Computed values

| Formula | Case | Theory | Remark | Segregation energy from the same sort of site in bulk CuAl2 (negative if bound) at the most stable site [eV] |
|---|---|---|---|---|
| Ag substituting for Al at the Σ5 (310)[001] symmetric tilt grain boundary in θ-CuAl2 | 1.1 solutes per nm² of boundary | RPBE | not checked against measurements; may include another fault beside the boundary | -0.46 |